{"formula": "amorphous In-Ga-Zn oxide (In:Ga:Zn = 2:1:2)", "case": "O atom (bonded to 1 In, 1 Ga and 1 Zn; to 2 In, 1 Ga and 1 Zn without the defect; 2.32 Å from the defect) at an O vacancy (charge 0; the missing O was bonded to 1 In and 2 Ga; nearest metals Ga at 1.2 Å, In at 1.9 Å, Ga at 2.1 Å, Ga at 3.3 Å and Zn at 3.4 Å)", "xc": "r2SCAN", "remark": "not checked against measurements; a learned potential made the glass; it may ionize in a larger cell; with the core hole its sign may differ", "initial-state O 1s core-level binding energy shift relative to the O average in the defect-free film [eV]": -0.16, "initial-state oxygen 1s core-electron binding energy minus that of the same atom without the defect [eV]": 0.00}
{"formula": "β-Si3N4", "sg": "P63/m", "case": "As on Si's site, net spin 1 μB at charge -2 and 0 μB at charge -3", "xc": "DD-r²SCAN", "remark": "it has rearranged away from the named sites; one charge is never the lowest (negative U); such values missed their lab check", "vertical optical emission energy, conduction band to defect, charge -2 before capture [eV]": 0.36, "E_abs for electron photoemission to the conduction band from q = -3 (vertical) [eV]": 2.76, "classical (Franck-Condon) emission energy for radiative hole capture at charge -3 [eV]": 4.19, "Franck-Condon photoionization energy for hole release from charge -2 [eV]": 6.59}
{"formula": "silicon", "case": "interstitial vanadium", "xc": "DD-RSH-CAM", "remark": "a lower state may be missing; a further charge may be stable; this method missed its lab check", "highest stable charge state [e]": 2, "lowest thermodynamically stable charge state [e]": 0.00}
{"formula": "a shorted capacitor of tetragonal (P4mm) PbZr0.5Ti0.5O3 (001) between Al(001) electrodes", "case": "17 cation planes thick, ending in PbO, ordered alloy, fcc Al strained to fit the film, abrupt single-domain model", "xc": "RPBE on r²SCAN+rVV10 geometries", "remark": "the same calculation in HSE06 missed its lab check; an electrode reconstructed", "electron barrier Φ_e at the interface with negative bound polarization charge [eV]": 1.02, "n-type Schottky barrier with polarisation pointing towards the interface [eV]": 0.32, "Schottky barrier for holes Φ_Bp (P away from the contact) [eV]": 1.48, "hole Schottky barrier height with polarization pointing toward the interface [eV]": 2.18}
{"formula": "the gas-phase dissociation ZrMeF2 → ZrMeF + F", "xc": "B2GP-PLYP-D3(BJ)//ωB97X-D3(BJ)", "remark": "not checked against measurements; a ground state's spin is unsure", "0 K bond dissociation energy [eV]": 6.98}
{"formula": "formation of GeH4 and GeF(OH)2(GeH3) from HF and Ge(OH)2(GeH3)2 in aqueous solution", "case": "1 M undissociated species in pure water, implicit solvent only", "xc": "ωB97M-V/C-PCM//B3LYP-D4", "remark": "checked against only a few measurements", "change in Gibbs energy on reaction at 25 °C [kJ mol⁻¹]": -55.9}
{"formula": "Al2O3 (amorphous, 7.2 surface OH per nm²)", "case": "C atom (bonded to 2 H, C and N; one of 2 alike) of intact adsorbed trimethyl(pyrrolidino)silane, surface concentration Γ = 0.90 nm⁻²", "xc": "r²SCAN ΔSCF on r²SCAN+rVV10 geometries", "remark": "not checked against measurements; one small patch, and a learned potential made the glass; the surface is metastable, as it has a lower form; a bond of the surface opens", "core-level C 1s binding-energy shift (relative to C bonded to 2 H, N and C in gaseous SiMe3(NC4H8)) [eV]": 0.08, "initial-state part of the C 1s shift (relative to C bonded to 2 H, N and C in gaseous SiMe3(NC4H8)) [eV]": 1.06, "final-state (screening) part of the C 1s shift (relative to C bonded to 2 H, N and C in gaseous SiMe3(NC4H8)) [eV]": -0.98}
{"formula": "Ru(0001), with a quarter layer of O in hcp hollows (2×2)", "case": "Xe atom (bonded to Ru of the surface) of reacted XeF2 (split into Xe (on Ru) and 2 × F (on Ru)), coverage 0.99 per nm²", "xc": "r²SCAN ΔSCF on r²SCAN+rVV10 geometries", "remark": "its lab check passed, but had no case like this; other products may be lower", "Xe 3d5/2 core-level binding energy relative to E_F (calibrated against one experimental peak) [eV]": 669.95}